At the PBEsol on r²SCAN geometries level, an extra Ni atom in borosilicate glass with four B to 15 Si (charge +1, mean over cells) (remark: not checked against measurements; the glass is a bond-switching model) shows a migration energy barrier to a distance of 10 Å, referenced to the lowest site of 0.87 eV.